crystal, symmetry, system, method, remark, result
interstitially incorporated Be in amorphous W50Si20N30, -, "relaxed from the largest voids, site-averaged", DFT (r2SCAN), this method missed its lab check; a learned potential made the glass; single hops understate the barrier to diffusion, barrier of the easiest single hop 0.97 eV; solution energy at the easiest hop's saddle (against bulk Be) 0.60 eV
β-gallium oxide, -, "Au-for-Ga substitution, octahedral Ga site, neutral charge state, defect concentration 1 × 10²⁰ cm⁻³", r2SCAN + T-matrix and Boltzmann transport, this method missed its lab check; the longest shear waves are probably too slow, mean phonon-defect scattering rate (1 THz) 0.60 ns⁻¹
polar Pca2₁ phase of Hf0.5Zr0.5O2 with 6.25 cat.% Ba and compensating vacancies on 3.12% of O sites, -, "(001)-oriented film at -2% epitaxial strain, biaxial, one Hf15Zr15Ba2O62 special quasirandom structure, uniform switching through the Pbcm phase, oxygen ions passing through the cation planes", DFT (r2SCAN), the same calculation in r2SCAN+rVV10 missed its lab check; real films switch at far lower fields, intrinsic coercive field from the path's steepest slope (forward) 16.2 MV/cm; intrinsic coercive field from the path's steepest slope (backward) 18.0 MV/cm
tetragonal rutile tin dioxide, -, "vacancy on the O sublattice, spin state with total moment 1 μB for defect charge +1 and 0 μB for defect charge 0", HISS, such values missed their lab check, vertical photoionization energy (electron release from charge 0) 1.89 eV; vertical emission energy if radiative (hole capture at charge 0) 2.16 eV
"amorphous mixed oxide of indium, gallium and zinc in the atomic proportions 2:1:2", -, "O atom (bonded to 2 In and 1 Ga; 3.50 Å from the defect) at interstitial H (charge +1; as a hydroxyl; nearest metals In at 2.5 Å, In at 2.5 Å, In at 2.7 Å, Zn at 3.0 Å and In at 3.3 Å)", HSE06 on r2SCAN geometries, such values missed their lab check; a learned potential made the glass, quadrupole coupling C_Q of ¹⁷O 6.38 MHz
cubic diamond (carbon), -, "substitutional Zr dopant, spin state with total moment 1 μB for defect charge +1 and 0 μB for defect charge 0", DFT (r2SCAN), this method missed its lab check, transition level above valence band (+1/0) 0.12 eV; transition level below conduction band (+1/0) 4.24 eV
amorphous In-Ga-O with In:Ga = 1:2, -, "In atom (neighbours O at 2.11, 2.14, 2.20, 2.24 and 2.32 Å; H at 1.87 Å; nearest metal Ga at 3.02 Å; 1.87 Å from the defect) at an O vacancy with one H 2.5 Å away (charge 0; as H on metal; the missing O was bonded to 1 In and 3 Ga; the metals nearest to the vacant site are Ga at 1.8 Å, Ga at 2.0 Å, Ga at 2.3 Å, In at 2.6 Å and Ga at 3.2 Å)", DFT (r2SCAN), not checked against measurements; a learned potential made the glass; this method's Ga and In couplings were 30 to 70% too small in two measured radicals; the isotropic part lacks core polarization; this form is never the stable one in HSE06, isotropic ¹¹⁵In hyperfine coupling -56.2 MHz; principal ¹¹⁵In hyperfine value (smallest in size) -50.9 MHz; principal ¹¹⁵In hyperfine value (middle in size) -58.4 MHz; principal ¹¹⁵In hyperfine value (largest in size) -59.4 MHz
CH3NCH* on Al-terminated D0₂₃ (tI16) ZrAl3(110), -, -, r2SCAN+rVV10//rev-vdW-DF2, the same calculation in rev-vdW-DF2 missed its lab check, "formation energy (against CH4(g), NH3(g) and H2(g)) 1.95 eV"
single Co adatom on O-covered Cu(111) (θ_O = 0.25 ML), -, -, DFT-PBEsol, "not checked against measurements; the adatom is metastable, as it's lower once it enters or rearranges the surface; the added element's arrangement is assumed", hopping diffusion barrier in the easiest direction 0.955 eV
Co2Si, Pnma, "randomly placed Si vacancies, 3.1 per 100 lattice sites, or 9% of the Si sites, begun with parallel moments", DFT-PBEsol, -, density 7.87 g/cm³; volume change from the perfect crystal with as many sites (uncertain by 0.5 points or more) -1.4 %
monoclinic (P21/c) ZrO2 with La on 3.12% of the cation sites and H on 1.56% of the anion sites, -, "stress-free, one quasi-random Zr31LaO63H cell", DFT (r2SCAN), not checked against measurements, shortest edge of the pseudocubic cell 5.171 Å; middle edge of the pseudocubic cell 5.238 Å; longest edge of the pseudocubic cell 5.340 Å
vanadium trialuminide, "I4/mmm, no. 139", "cleavage on the (101) plane, D0_22, non-planar stepped separation, surface cell a = 4.89 Å, b = 7.21 Å, γ = 74°", PBEsol on rescaled r2SCAN geometries, not checked against measurements; may be of another magnetic state, "relaxed work of separation (both faces together, for the lowest structure found in r2SCAN) 4.02 J/m²"
monoclinic hafnium oxide, "P21/c, no. 14", "complex of a Ca-for-Hf substitution and a S-for-O substitution, q = -1, S = 1/2, 3-fold coordinated O site with a mean Hf–O distance of 2.08 Å, approximate C1 symmetry", PBEsol on HSE06 geometries, this charge is never the stable one, net spin on all the Ca atoms 0.02 electrons; net spin on all the Hf atoms 0.02 electrons; net spin on all the O atoms 0.44 electrons; net spin on all the S atoms 0.53 electrons
P substituting for Ta in amorphous Ta50Si20N30, -, averaged over sites, DFT (r2SCAN), a learned potential made the glass, Bader charge of P -0.11 e; Bader volume of P 15.8 Å³; magnetic moment of P 0 μB; distance from P to its nearest atom 1.90 Å
pristine amorphous Al2O3 surface, -, "reaction AlCl3(PMe3)* + 3 H* (on O) → Al vacancy holding 3 H + AlCl3(PMe3)(g) at a top Al atom (originally bonded to 3 O), 1.11 nm² surface cell", RPBE//r2SCAN+rVV10, not checked against measurements; a state may be metastable; one patch of a glass that a learned potential made, desorption energy of the etch product 0.75 eV
short-circuited CoSi2(001)/Hf0.5Zr0.5O2(001)/CoSi2(001) capacitor with a ferroelectric Pca2_1 film and Si-terminated electrodes, -, "8 cation planes thick, ordered alloy, fluorite-type CoSi2 strained to fit the film, abrupt single-domain model, polarization counted from cubic fluorite, with 1/2 F added for each outermost cation at its top interface, polarized toward the top interface", RPBE on r2SCAN+rVV10 geometries, the same calculation in HSE06 missed its lab check; the electrode is strained by up to 5.1%, electron barrier (interface that the polarization points away from) 1.35 eV; electron barrier (interface that the polarization points toward) 1.36 eV; hole barrier (interface that the polarization points away from) 2.78 eV; hole barrier (interface that the polarization points toward) 2.77 eV